DFT results

With scalar-relativistic LDA, we obtain for a single gas-phase pair of neutral In and Sn atoms (lowest electronic state found, head-on collision, by centre-of-mass energy) (remark: not checked against measurements) an apsis of the collision at 1000 eV of 0.723 Å and an apsis of the collision at 3000 eV of 0.523 Å. Calculations on a single gas-phase pair of neutral He and N atoms (lowest electronic state found, head-on collision, by centre-of-mass energy) with scalar-relativistic PBE0 (remark: not checked against measurements) yield an apsis of the collision at 1 eV of 1.631 Å, an apsis of the collision at 3 eV of 1.327 Å, an apsis of the collision at 10 eV of 0.736 Å, an apsis of the collision at 30 eV of 0.547 Å, an apsis of the collision at 100 eV of 0.3746 Å and an apsis of the collision at 300 eV of 0.2348 Å. With scalar-relativistic CCSD(T), we obtain for an isolated pair of neutral Ga and Ta atoms (lowest electronic state found, head-on collision, by centre-of-mass energy) (remark: not checked against measurements; lacks spin-orbit coupling, which matters here; less sure, as one determinant describes the pair poorly) an apsis of the collision at 1 eV of 1.958 Å, an apsis of the collision at 3 eV of 1.844 Å and an apsis of the collision at 10 eV of 1.630 Å. Calculations on a single gas-phase pair of neutral In and Cs atoms (lowest electronic state found, head-on collision, by centre-of-mass energy) with scalar-relativistic r2SCAN (remark: not checked against measurements) yield an apsis of the collision at 1000 eV of 0.739 Å and an apsis of the collision at 3000 eV of 0.532 Å. Calculations on an isolated pair of neutral Pd and Te atoms (lowest electronic state found, head-on collision, by centre-of-mass energy) with scalar-relativistic LDA (remark: not checked against measurements) yield an apsis of the collision at 1 eV of 1.856 Å, an apsis of the collision at 3 eV of 1.792 Å, an apsis of the collision at 10 eV of 1.653 Å, an apsis of the collision at 30 eV of 1.464 Å, an apsis of the collision at 100 eV of 1.215 Å and an apsis of the collision at 300 eV of 0.971 Å. Calculations on a single gas-phase pair of neutral Sc and Cr atoms (lowest electronic state found, head-on collision, by centre-of-mass energy) with scalar-relativistic PBE0 (remark: not checked against measurements) yield an apsis of the collision at 1000 eV of 0.4942 Å and an apsis of the collision at 3000 eV of 0.3308 Å. With scalar-relativistic ωB97M-V, we obtain for a single gas-phase pair of neutral Y and Nb atoms (lowest electronic state found, head-on collision, by centre-of-mass energy) (remark: not checked against measurements) an apsis of the collision at 1000 eV of 0.652 Å and an apsis of the collision at 3000 eV of 0.4659 Å. With scalar-relativistic CCSD(T), we obtain for an isolated pair of neutral Ni and Sr atoms (lowest electronic state found, head-on collision, by centre-of-mass energy) (remark: not checked against measurements) an apsis of the collision at 1000 eV of 0.593 Å and an apsis of the collision at 3000 eV of 0.4123 Å. With scalar-relativistic LDA, we obtain for an isolated pair of neutral Si and Tl atoms (lowest electronic state found, head-on collision, by centre-of-mass energy) (remark: not checked against measurements; lacks spin-orbit coupling, which matters here) an apsis of the collision at 1 eV of 1.866 Å, an apsis of the collision at 3 eV of 1.761 Å, an apsis of the collision at 10 eV of 1.569 Å, an apsis of the collision at 30 eV of 1.336 Å and an apsis of the collision at 100 eV of 1.063 Å. With scalar-relativistic ωB97M-V, we obtain for an isolated pair of neutral Sr and Re atoms (lowest electronic state found, head-on collision, by centre-of-mass energy) (remark: not checked against measurements; lacks spin-orbit coupling, which matters here) an apsis of the collision at 1 eV of 2.385 Å, an apsis of the collision at 3 eV of 1.987 Å, an apsis of the collision at 10 eV of 1.703 Å, an apsis of the collision at 30 eV of 1.455 Å and an apsis of the collision at 100 eV of 1.182 Å. With scalar-relativistic PBE0, we obtain for a single gas-phase pair of neutral Ne and Sn atoms (lowest electronic state found, head-on collision, by centre-of-mass energy) (remark: not checked against measurements) an apsis of the collision at 1 eV of 2.051 Å, an apsis of the collision at 3 eV of 1.770 Å, an apsis of the collision at 10 eV of 1.478 Å, an apsis of the collision at 30 eV of 1.232 Å, an apsis of the collision at 100 eV of 0.974 Å and an apsis of the collision at 300 eV of 0.725 Å. Calculations on a single gas-phase pair of neutral Se and Rh atoms (lowest electronic state found, head-on collision, by centre-of-mass energy) with scalar-relativistic MP2 (remark: not checked against measurements; far from CCSD(T), as second order isn't enough) yield an apsis of the collision at 10 eV of 1.512 Å. With scalar-relativistic r2SCAN, we obtain for a single gas-phase pair of neutral C and P atoms (lowest electronic state found, head-on collision, by centre-of-mass energy) (remark: not checked against measurements) an apsis of the collision at 1 eV of 1.202 Å, an apsis of the collision at 3 eV of 1.165 Å, an apsis of the collision at 10 eV of 1.076 Å, an apsis of the collision at 30 eV of 0.931 Å, an apsis of the collision at 100 eV of 0.691 Å and an apsis of the collision at 300 eV of 0.4738 Å. Calculations on an isolated pair of neutral Ba and Ta atoms (lowest electronic state found, head-on collision, by centre-of-mass energy) with scalar-relativistic PBE0 (remark: not checked against measurements) yield an apsis of the collision at 300 eV of 1.010 Å, an apsis of the collision at 1000 eV of 0.754 Å and an apsis of the collision at 3000 eV of 0.556 Å. Calculations on a single gas-phase pair of neutral H and La atoms (lowest electronic state found, head-on collision, by centre-of-mass energy) with scalar-relativistic MP2 (remark: not checked against measurements) yield an apsis of the collision at 1 eV of 1.344 Å, an apsis of the collision at 3 eV of 1.245 Å, an apsis of the collision at 10 eV of 1.051 Å, an apsis of the collision at 30 eV of 0.827 Å, an apsis of the collision at 100 eV of 0.576 Å and an apsis of the collision at 300 eV of 0.3734 Å. Calculations on an isolated pair of neutral Cr and Zn atoms (lowest electronic state found, head-on collision, by centre-of-mass energy) with scalar-relativistic CCSD(T) (remark: not checked against measurements) yield an apsis of the collision at 3000 eV of 0.3699 Å.